Calculated properties

| Compound | Space group | Case | Theory | Remark | Result | expt. |
|---|---|---|---|---|---|---|
| La2NiAg | P21/m, no. 11 | neutral antisite Ag on the La sublattice (Ag_La) (next to 3 Ag and 4 Ni), 32-atom cell | vdW-DF2 | - | density of states within about 0.4 eV of the Fermi level 0.901 states/eV per atom | - |
| Y4SiSbTe2 | P2/m, no. 10 | P atom occupying a Te lattice site (P_Te) (site 2 of 2), 25% P | DFT-HSE06 | - | density of states within about 0.4 eV of the Fermi level 0.165 states/eV per atom | - |
| In3CuAl3Ge2 | P-62m | - | r²SCAN+SOC | - | density of states within about 0.4 eV of the Fermi level 0.366 states/eV per atom | - |
| Ti4O5 | I4/m, no. 87 | C atom occupying an O lattice site (C_O) (5-fold site), 5% C | DFT-HSE06 | - | density of states within about 0.4 eV of the Fermi level 0.242 states/eV per atom | - |
| PdPtGe | P63mc, no. 186 | Al atom occupying a Ge lattice site (Al_Ge), 1 in 12 | DFT-PBEsol | - | density of states within about 0.4 eV of the Fermi level 0.355 states/eV per atom | - |
| Sc2Te | I4/mmm, no. 139 | - | DFT-PBEsol | - | density of states within about 0.4 eV of the Fermi level 0.915 states/eV per atom | - |
| BaIrO5 | P-1, no. 2 | - | DFT-r2SCAN | - | density of states within about 0.4 eV of the Fermi level 0.573 states/eV per atom | - |
| HfZr7N8 | C2/m, no. 12 | F atom occupying a N lattice site (F_N) (site 4 of 4), 1 in 24 | r²SCAN+SOC | - | density of states within about 0.4 eV of the Fermi level 0.329 states/eV per atom | - |
| Ti2MoNi9 | P4/mmm, no. 123 | neutral antisite Ni on the Ti sublattice (Ni_Ti), 48-atom cell | DFT (LDA) | - | density of states within about 0.4 eV of the Fermi level 0.990 states/eV per atom | - |
| Ti8C3N5 | P-1, no. 2 | neutral antisite N on the C sublattice (N_C) (site 2 of 2), 32-atom cell | HISS | - | density of states within about 0.4 eV of the Fermi level 0.270 states/eV per atom | - |
| Ti3Se2S3Te | P1, no. 1 | - | r²SCAN+D3(BJ) | - | density of states within about 0.4 eV of the Fermi level 0.292 states/eV per atom; energy of mixing from Ti3S5Te and Ti3Se5Te in the P31m structure -0.752 meV/atom | - |
| Nb8V2Mo | C2/m | - | DFT-r2SCAN | - | density of states within about 0.4 eV of the Fermi level 1.248 states/eV per atom | - |
| D03-ordered triiron aluminide | - | - | r²SCAN+SOC | - | density of states within about 0.4 eV of the Fermi level 0.766 states/eV per atom; largest spin moment on one atom 2.622 μB; largest orbital moment on one atom, in size 0.075 μB | ordered moment = 2.14 μB (for Fe, Fe I site) |
| Cr3Co | Pm-3n | neutral Co vacancy, 32-atom cell | DFT-PBEsol | - | density of states within about 0.4 eV of the Fermi level 1.335 states/eV per atom; spin polarisation near the Fermi level -0.09 %; net spin moment of the cell 8.463 μB; largest spin moment on one atom 0.660 μB | - |
| Ca2Ir2GeSi | P4mm | neutral Ir vacancy, 24-atom cell | TM | - | density of states within about 0.4 eV of the Fermi level 0.505 states/eV per atom | - |
| RhNi4Cu15 | P4/mmm | - | DFT-PBEsol | - | density of states within about 0.4 eV of the Fermi level 0.752 states/eV per atom; shear modulus (Hill average) 57.96 GPa; Young's modulus (Hill average) 157.5 GPa; elastic constant C11 221.0 GPa; elastic constant C12 172.0 GPa; elastic constant C13 166.9 GPa | - |
| Ba2Au3AgGa4 | P-4m2, no. 115 | - | DFT-r2SCAN | - | density of states within about 0.4 eV of the Fermi level 0.514 states/eV per atom | - |
| Nb4InSiC2 | P-6m2, no. 187 | - | r²SCAN+SOC | - | density of states within about 0.4 eV of the Fermi level 0.420 states/eV per atom | - |
| Sc4IrPt2Zn | R-3m, no. 166 | - | DFT (LDA) | - | density of states within about 0.4 eV of the Fermi level 0.614 states/eV per atom | - |
| beta-NiMn | - | Pb atom occupying a Mn lattice site (Pb_Mn), 1 in 16 | DFT-r2SCAN | - | density of states within about 0.4 eV of the Fermi level 0.516 states/eV per atom; spin polarisation near the Fermi level -41.52 %; net spin moment of the cell 72.17 μB; largest spin moment on one atom 3.906 μB | - |
| UNi4Al | F-43m, no. 216 | - | DFT-PBEsol | - | density of states within about 0.4 eV of the Fermi level 1.661 states/eV per atom | - |
| LaCu2Sb2Se2O4 | Fmmm, no. 69 | - | r²SCAN+rVV10 | doubtful: the average over energy may be far from the value at the Fermi level itself, and can even change the other way | density of states within about 0.4 eV of the Fermi level 0.251 states/eV per atom | - |
| MgHf5Ni6 | Immm, no. 71 | - | DFT-r2SCAN | - | density of states within about 0.4 eV of the Fermi level 0.667 states/eV per atom | - |
| CoIn4 | R-3m, no. 166 | Cd atom occupying an In lattice site (Cd_In) (12-fold site), 1 in 28 | DFT-PBEsol | - | density of states within about 0.4 eV of the Fermi level 0.460 states/eV per atom | - |